DFT results

## F on O's site in amorphous In-Ga-Zn oxide (In:Ga:Zn = 1:3:6), charge -1, as a fluoride ion, with two electrons trapped near it, with F bonded to Ga at 1.80 Å
r²SCAN results
remark: a learned potential made the glass; in a larger cell the conduction band may take its electrons
highest harmonic wavenumber of the defect's atoms, with the host held: 510 cm-1
Bader charge of that F: -0.80 e